Q: What does r²SCAN give for TiFeRh2 (Fm-3m)?
A: The cell volume per atom is 13.9 A^3/atom.